First-principles data

At the DFT-r2SCAN level, a (110) slab of Heusler HoPd2Pb shows an electron work function of 3.6 eV. According to DFT-r2SCAN, Ti6V7C12 (#148) has a compression modulus of 271 GPa.